Computed values

monoclinic O₂Zr in No. 14, point defect Oᵢ, M_tot = 0 μ_B at q = 0, M_tot = 1 μ_B at q = -1
functional: DD-r²SCAN
remark: one charge is never the lowest (negative U)
mass-weighted structural difference ΔQ = (Σ mi ΔR_i²)^½ between charge states 0 and -1: 5.75 amu^½ Å
ΔR_max between charge states 0 and -1: 1.01 Å

2H-stacked WS₂ (P63/mmc) in which silicon substitutes for 2.08% of the sulfur atoms (impurity density 7.7×10²⁰ cm⁻³), layered crystal in bulk form, neutral dopant superlattice, r2SCAN+rVV10 cell parameters of the undoped host, SOC excluded
functional: HSE06 on r²SCAN+rVV10 geometries
remark: not checked against measurements
theoretical undoped host band gap: 1.576 eV
theoretical minimum filled-to-empty band gap E_gap of the doped material across the Brillouin-zone sampling points: 0.613 eV

gaseous Pt(C2Me2)(CO)2, name: (2-butyne)dicarbonylplatinum
functional: binary-encounter-Bethe (BEB) theory on G0W0 levels//ωB97X-D3(BJ)
remark: not checked against measurements
total electron-impact ionization cross section Q_ion(70 eV): 23.5 Å²
total electron-impact ionization cross section Q_ion(100 eV): 23.1 Å²
total electron-impact ionization cross section Q_ion(200 eV): 18.7 Å²
total electron-impact ionization cross section Q_ion(500 eV): 11.2 Å²
total electron-impact ionization cross section Q_ion(1000 eV): 6.84 Å²

Ni(CH2CHCH2)(CH2CHCH) adsorbed on Al-terminated NiAl(100)
functional: rev-vdW-DF2
net atoms-in-molecules (AIM) charge of the adsorbate: -3.91 e
change in work function due to adsorption of one adsorbate per 1.0 nm²: -0.18 eV
highest harmonic wavenumber of the adsorbate: 3024 cm-1

intermediate in the aqueous oxidation of the Si-H bond of Si(SiH3)3-H (a cluster model of silicon) by H2O2, 2 further explicit waters, etchant at 1 mol/L, multistep oxidation; at this point: adduct
functional: ωB97M-V/SMD//B3LYP-D4
Wiberg index of the scissile Si–H bond to the leaving group: 0.73
central Si atomic charge (IAO): 0.22 e
q_IAO(leaving H): -0.27 e
Si-O WBO (newly formed bond): 0.30

the gas-phase oxidative addition RuCl4 + CH3CH2I → Ru(C2H5)Cl4I
functional: r²SCAN-D4//ωB97X-D3(BJ) (ωB97X-V for some structures)
remark: the same calculation in ωB97M-V missed its lab check on transition metals' reaction enthalpies; a ground state's spin is unsure; spin-contaminated; a species has a lower, rearranged form; a species is a high-lying triplet, not what would really form
enthalpy change of the reaction at 298 K: 17.9 kJ/mol

O vacancy defect near the polar-face SiO₂/4H-SiC interface, model no. 3, 3.8 Å into the amorphous SiO₂ from interface 1, the Si face (0001) of 4H-SiC against SiO₂, site bonded to 2 Si
functional: HSE06 hybrid DFT
remark: one site in one model; a metastable level; includes a wider rearrangement of the stack; the carrier is trapped on other atoms nearby; its rebonding leaves an atom further out short of a bond; not converged with the cell's size; this method missed its lab check
mass-weighted atomic displacement on charge capture or emission, ΔQ (+2/+1): 2.7 amu^½ Å

hydrogen-occupied oxygen vacancy (one H) in a-In-Ga-Mg-O, metal atomic ratio In:Ga:Mg = 1:1:1
functional: r2SCAN meta-GGA
remark: a learned potential made the glass; not checked against measurements; leaves out levels buried in the valence band; some of its traps are shallow in r2SCAN, and may ionise in a larger cell
std. dev. over sites of the occupied defect KS level, charge -1: 0.22 eV

reaction CoCp(CO)2* → Co(cyclo[CCHCHCHCH])(CO)2* + H* on Si-terminated CoSi2(111) precovered with 5.4 CH3 per nm², surface cell area 1.49 nm²
functional: harmonic transition-state theory on optB88-vdW//rev-vdW-DF2
remark: the same calculation in rev-vdW-DF2 missed its lab check on clean surfaces' barriers; the surface itself rearranges; may be too fast, as any rise to the separated fragments isn't counted
base-10 logarithm of the forward reaction rate constant in s⁻¹ at 200 °C: 6.5
base-10 logarithm of the forward reaction rate constant in s⁻¹ at 300 °C: 8.0
base-10 logarithm of the forward reaction rate constant in s⁻¹ at 400 °C: 9.1
base-10 logarithm of the reaction probability per incident gas molecule at 300 °C, if not blocked by the layer: -0.4

glassy HfSiO₄, reaction Hf-O + H2S → Hf-SH + H-O of one molecule with one Hf-O bond, on average for 3 bonds taken as representative
functional: PBE0-D3(BJ) on r²SCAN+rVV10 geometries
remark: barely checked against measurements; a learned potential made the glass; probably about 0.2 eV too low, to judge by coupled cluster on molecules; the search is unsure in glasses with a metal; many such bonds gave no path; at some sites the attacked bond doesn't fully break; at some sites it includes a lasting rearrangement of the glass
energy of the transition state with respect to the separated reactants (free molecule and glass): 1.49 eV

anatase TiO2 in I41/amd, N on O's site, net spin 1 μB at charge +2 and 0 μB at charge +1, in a metastable form at charge +1
functional: HSE06 + one-dimensional multiphonon theory
remark: one charge is never the lowest (negative U); it has rearranged away from the named sites; a lower electronic state was found; one vibration describes it poorly; other routes probably dominate; depends on where the coupling is taken; such values missed their lab check badly, and real capture can be far faster
direct nonradiative multiphonon electron capture cross section at room temperature, initial charge state +2: 4.7e-17 cm²
direct nonradiative multiphonon electron capture cross section at T = 150 K, initial charge state +2: 4.3e-17 cm²
direct nonradiative multiphonon electron capture cross section at T = 450 K, initial charge state +2: 4.6e-17 cm²
electron capture coefficient Cn at room temperature by direct multiphonon capture, initial charge state +2: 5.9e-10 cm³/s
activation energy of the electron capture cross-section near 300 K, charge state +2: 0.00 eV

bixbyite In₂O₃, point defect Tc_In, charge +3, spin 1/2, on the In site with 6 O at a mean 2.19 Å, about C2 symmetry, nucleus: Tc with 6 O at 1.78 to 2.18 Å, part of the defect and with the most spin
functional: r²SCAN on HSE06 geometries
remark: transition-metal guests' couplings missed their lab check; the orbital term is left out, and may be large
isotropic hyperfine coupling constant a_iso of ⁹⁹Tc: -327 MHz
⁹⁹Tc dipolar hyperfine constant b (A∥ = a + 2b): -123 MHz

stibnite Sb2S3 in Pnma, Pd on Sb's site, on the 4c site with 5 S neighbours at a mean 2.70 Å, with the pure elements as reservoirs
functional: r²SCAN+rVV10 with HSE06 band edges
remark: not checked against measurements
formation energy ΔEf with the Fermi level at the center of the bandgap: 0.82 eV
favoured charge state with the Fermi energy at the middle of the band gap: -1 e

NbSi₂ in No. 180, interstitial W diffusion
functional: r2SCAN meta-GGA
transition-state tungsten magnetic moment: 0 Bohr magnetons
V_rel (saddle point): 23.2 Å³
shortest W–Si separation in the transition-state geometry: 2.33 Å
shortest W–Nb separation in the transition-state geometry: 2.54 Å

AlN, Hᵢ–Ge_Al center, charge +1, spin 1/2, about Cs symmetry, nucleus: N with 4 Al at 1.89 to 1.93 Å and 1 H at 2.10 Å, 2.1 Å from the atom with the most spin
functional: HSE06 hybrid DFT
remark: this charge is never the stable one
l = 1 component of the spin population in the atom's PAW sphere: 0.047 electrons

amorphous oxide of In and Ga in the atomic ratio 3:1, O atom (bonded to 3 In and 1 Ga; 3.43 Å from the defect) at an O vacancy holding two H (charge 0; as two H on metals; the missing O was bonded to 3 In and 1 Ga; nearest metals Ga at 2.1 Å, In at 2.2 Å, In at 2.2 Å, In at 2.3 Å and In at 3.6 Å)
functional: HSE06 on r²SCAN geometries
remark: such values missed their lab check; a learned potential made the glass
NQCC C_Q for ¹⁷O: -2.45 MHz